Simulation summary

[r2SCAN on r2SCAN+rVV10 geometries] pristine (0001) facet of α-phase Al2O3, surface Al atom (bonded to 3 O, and to N of the adsorbate; 0.3 Å above the adsorbate-free surface's top heavy atom) beside intact adsorbed SiH2(NEt2)2, coverage 0.73 per nm² (remark: partly dissociated, with a bond stretched by over 18%): net Bader charge of the aluminum atom in the ground state = 2.46 e, QTAIM charge of Al in the presence of the core hole, including the hole's charge = 2.93 e